First-principles data

Formula, Case, Functional, Remark, Result
gas-phase dissociative ionization e⁻ + AsCl2(OEt) → AsCl(OEt) + Cl⁺ + 2 e⁻, -, CCSD(T)//ωB97X-D3(BJ), not checked against measurements, 0 K thermochemical threshold energy 16.30 eV
gaseous RuH(CO)4, name: tetracarbonylhydridoruthenium, ωB97M-V//ωB97X-D3(BJ), not checked against measurements, vertical IP 7.67 eV; adiabatic ionization energy 6.77 eV; vertical first electron affinity 1.84 eV; adiabatic electron affinity EA_ad 2.41 eV; VDE (anion) 3.33 eV